Simulation summary

monoclinic HfO2, pair made of a C dopant on an O site and a C dopant on an O site (CO–CO) by HSE06 (remark: C_O–C_O(+8) may not be converged; the host may rearrange around C_O–C_O(+8); a level of C_O–C_O may be missing) → binding energy Eb for C_O•••• + C_O•••• ⇌ (C_O–C_O)•••••••• (energy released on pairing) -2.32 eV